{"compound": "vanadium(IV) sulfide (VS2)", "space_group": "R3m, no. 160", "system": "at the lattice parameters of TaS2", "method": "PBEsol+DMFT", "largest screened d-shell local moment in the paramagnetic phase [Bohr magnetons]": 0.594, "largest instantaneous d-electron local moment [Bohr magnetons]": 1.859, "mass enhancement factor": 1.589}
{"compound": "ZnPdCoCa2", "space_group": "Imm2, no. 44", "system": "at the lattice parameters of Ca2IrPdZn", "method": "PBEsol", "density of states within about 0.2 eV of the Fermi energy [states/eV per atom]": 0.663, "spin polarisation near the Fermi level [%]": -25.57, "highest spin magnetic moment among all atomic sites [Bohr magnetons]": 0.356}